Simulation summary

YMgCuZn (space group F4̄3m)
functional: r2SCAN
plasma frequency: 5.08 eV
rms Fermi velocity: 6.48 ×10⁵ m/s
resistivity times mean free path: 13.1 ×10⁻¹⁶ Ω m²

Sr₂Pd₄InBi₃ (space group P4̄m2)
functional: r²SCAN+rVV10
plasma frequency: 4.34 eV
rms Fermi velocity: 5.97 ×10⁵ m/s
resistivity times mean free path: 16.0 ×10⁻¹⁶ Ω m²
lowest plasma frequency: 3.09 eV
highest plasma frequency: 4.85 eV
resistivity times mean free path along best axis: 12.9 ×10⁻¹⁶ Ω m²

Au6InGa (space group P4/mmm)
functional: r2SCAN
plasma frequency: 7.53 eV
rms Fermi velocity: 11.1 ×10⁵ m/s
resistivity times mean free path: 9.85 ×10⁻¹⁶ Ω m²
lowest plasma frequency: 7.46 eV
highest plasma frequency: 7.57 eV
resistivity times mean free path along best axis: 9.75 ×10⁻¹⁶ Ω m²

SrPt2Sn4 (space group Pnma)
functional: r2SCAN
plasma frequency: 3.20 eV
rms Fermi velocity: 4.24 ×10⁵ m/s
resistivity times mean free path: 24.3 ×10⁻¹⁶ Ω m²
lowest plasma frequency: 2.75 eV
highest plasma frequency: 3.81 eV
resistivity times mean free path along best axis: 18.9 ×10⁻¹⁶ Ω m²